First-principles data

an undercoordinated In with one dangling bond, two bonds to P and one to O near the interface of HfO2-capped, In-terminated InP(001) (0.9 Å into the InP from interface 2, the lower cation-terminated (001) face of InP against HfO2, total charge +1, reaction: In-H → bare In + H in a nearby bond) was studied in DFT-HSE06 (remark: one path at one site in one model; an end point may not be fully relaxed; the path dips below its start; not checked against measurements), where its energy of the initial state relative to the neutral passivated site alone and a hole at the valence edge of InP equals 0.08 eV.